Computed values

## MgNiFeSnSe4 (space group P-4m2)
r²SCAN+rVV10 results
net magnetization: 0.04 Bohr magnetons per atom

## Au3AsSe4(101) surface (space group I-42m, no. 121)
r²SCAN+D4 results
work function: 5.01 eV

## CaLa3Mg5 (space group Immm)
r2SCAN results
remark: the magnetic order is undecided
net magnetization: 0.10 Bohr magnetons per atom

## CuPtCr3Te4 (space group P3m1)
r2SCAN results
heat of formation: -0.19 eV/atom